{"formula": "clean Co(0001)", "case": "surface Co atom (bonded to 9 Co, and to O of the adsorbate; 0.1 Å above the adsorbate-free surface's top heavy atom) beside reacted WOCl4 (split into Cl3OW (on Co) and Cl (on Co)), θ = 1.19 nm⁻²", "xc": "r2SCAN+rVV10", "remark": "other products may be lower", "smallest bonded Co–Co distance [Å]": 2.41, "maximum Co–Co bond length [Å]": 2.56, "r(Co_surf–O_ads) [Å]": 2.05}